BN (F-43m), interstitial Li, charge +1, no free-carrier scattering
functional: PBEsol (partly with r2SCAN force constants) + T-matrix and Boltzmann transport
remark: the same calculation in r2SCAN missed its lab check on dopants that give free carriers; the defect's scattering is probably a little low
defect density required to reduce the lattice thermal conductivity by 10% at 300 K: 2.7e+19 cm⁻³
defect density required to reduce the lattice thermal conductivity by 50% at 300 K: 4.9e+20 cm⁻³

the gas-phase ion-pair formation e⁻ + P(CF3) → P⁻ + CF3⁺ + e⁻
functional: PBE0-D3(BJ)//ωB97X-D3(BJ)
remark: not checked against measurements
0 K thermochemical threshold energy: 10.92 eV

the gas-phase dissociative ionization e⁻ + SnMe3(OCH2CF3) → SnMe3⁺ + OCH2CF3 + 2 e⁻
functional: PBE0-D3(BJ)//ωB97X-D3(BJ)
remark: not checked against measurements
0 K thermochemical threshold energy: 9.85 eV

threefold-coordinated Si with back bonds to one Ge, one O and one Si near the interface of HfO₂/SiO₂ on Si-strained Si₀.₅Ge₀.₅(001), 0.4 Å into the Si₀.₅Ge₀.₅ from interface 4, lower (001) face of Si₀.₅Ge₀.₅ against SiO₂
functional: hybrid DFT (HSE06)
remark: one site in one model; this method missed its lab check
29Si isotropic hyperfine interaction at the main spin-bearing atom, charge state 0: -466.3 MHz

gaseous SeH(NCO), name: hydrido(isocyanato)selenium
functional: ωB97M-V without VV10//ωB97X-D3(BJ)
remark: not checked against measurements
orientationally averaged static electronic polarizability: 7.51 Å^3

gas-phase insertion reaction of SiH₂ with Ti(CH₃)Cl₃ giving Ti(SiH₂Cl)(CH₃)Cl₂
functional: transition-state theory with Eckart tunneling on PBE0-D3(BJ)//ωB97X-D3(BJ)
remark: the same calculation in ωB97M-V missed its lab check on rates; in ωB97M-V at 300 °C it's limited by collisions, so only an upper bound; overstated, as the saddle lies below the reactants; may be far slower at low pressure
common logarithm of the high-pressure limiting rate coefficient in cm³ molecule⁻¹ s⁻¹ at 100 °C: -9.4
common logarithm of the high-pressure limiting rate coefficient in cm³ molecule⁻¹ s⁻¹ at 200 °C: -9.3
common logarithm of the high-pressure limiting rate coefficient in cm³ molecule⁻¹ s⁻¹ at 300 °C: -9.3
common logarithm of the high-pressure limiting rate coefficient in cm³ molecule⁻¹ s⁻¹ at 400 °C: -9.2

isolated Sb adatom on an unsupported 1T-SnS₂ monolayer
functional: rev-vdW-DF2
remark: depends on the cell's size; a carrier spreads over the cell; such values missed their lab check
ε(+/0) − Ev: 1.08 eV
Ec − ε(+/0): 0.41 eV
(+1/0) transition level referenced to vacuum: -5.87 eV

a 6-atom Ir cluster on Si(111), with one CH3 on each top Si atom, lowest form found, unreacted with the surface
functional: HSE06+D3(BJ)//r2SCAN+rVV10
remark: the same calculation in r2SCAN+rVV10 missed its lab check; a larger cell may hold a lower, longer shape; rests on an intact structure that is metastable against reacting with the surface
cohesive energy per atom of the adsorbed cluster, including its bonding to the surface, vs. free atoms (positive = bound): 3.69 eV
fragmentation energy, N → 4 + 2 atoms, both fragments adsorbed: 4.96 eV

Cu (Fm3̄m), cleavage through a sheet of Ge on Cu sites in the (111) plane, Ge areal density 4.52 nm⁻², i.e. 1 per 4 in-plane primitive cells, uncharged cell, interlayer spacing 2.06 Å at the cut
functional: r2SCAN+rVV10 on r2SCAN geometries
remark: the same calculation in r2SCAN missed its lab check
E_seg per Ge atom (bulk → relaxed cleavage surface, negative values weaken cohesion): -0.87 eV
relaxed (W_sep − W_sep,pure)/W_sep,pure: -17.0 %

amorphous InGaZnO4, In atom (bonded to 6 O; 3.92 Å from the defect) at an O vacancy holding two H (charge 0; as two H on metals; the missing O was bonded to 1 Ga and 2 Zn; nearest metals Zn at 1.5 Å, Zn at 2.7 Å, Zn at 2.8 Å, Zn at 3.5 Å and Ga at 3.5 Å)
functional: HSE06 on r2SCAN geometries
remark: such values missed their lab check, which had only other elements; a learned potential made the glass; the structure isn't a minimum in HSE06; includes a lasting rearrangement of the glass
C_Q (e²qQ/h) of ¹¹⁵In: 275 MHz

fluorinated bixbyite In₂O₃(111), 3.4 bridging F nm⁻², after 1.1 O nm⁻² were each replaced by 2 F, A = 1.78 nm² per surface cell
functional: RPBE//r2SCAN+rVV10
change in the vacuum level from the unmodified surface, with potentials aligned deep in the slab: 0.03 eV

reaction RuCl* → Ru* + Cl* on Ru/Si-terminated CsCl-type RuSi(110)
functional: RPBE//rev-vdW-DF2
remark: this method puts whole depositions too far uphill
reaction energy with each species adsorbed separately: 0.95 eV

the reaction SiH* → H* + Si* on Ru(10-11)
functional: harmonic transition-state theory on rev-vdW-DF2
remark: this method missed its lab check on barriers; the saddle is mainly another motion than the bond's breaking
log10 of the forward rate constant in s⁻¹ at 200 °C: 8.1
log10 of the forward rate constant in s⁻¹ at 300 °C: 9.0
log10 of the forward rate constant in s⁻¹ at 400 °C: 9.6
common logarithm of the rate constant of the back reaction in s⁻¹ per site, at 300 °C and unit coverages: 5.8

a single Rh adatom at a B step (with a triangular microfacet), with In in every second site of its edge, of Rh(111)
functional: DFT-PBEsol
remark: the same calculation in r2SCAN+rVV10 missed its lab check on metal adatoms; the added element's arrangement is assumed; one such structure, met by chance
E_ads (free-atom reference) after it has entered or rearranged the surface: -6.481 eV

Ga₂O₃ in the amorphous state, O atom (bonded to 3 Ga; 3.04 Å from the defect) at an O vacancy holding one H (charge +1; as H on metal; the missing O was bonded to 3 Ga; nearest metals Ga at 1.8 Å, Ga at 1.8 Å, Ga at 2.6 Å, Ga at 3.1 Å and Ga at 3.4 Å)
functional: DFT (r2SCAN)
remark: such values missed their lab check; a learned potential made the glass
C_Q(¹⁷O): 6.19 MHz
ηQ: 0.55

TiF₄ on the Si/Ti-terminated (0001) surface of Ti₅Si₃
functional: RPBE//rev-vdW-DF2
remark: the same calculation in rev-vdW-DF2 missed its lab check on binding energies; the program warned about an electronic state
adsorption free energy in the harmonic approximation at 200 °C and 10 Pa: 0.19 eV
adsorption free energy in the harmonic approximation at 300 °C and 10 Pa: 0.45 eV
adsorption free energy in the harmonic approximation at 400 °C and 10 Pa: 0.70 eV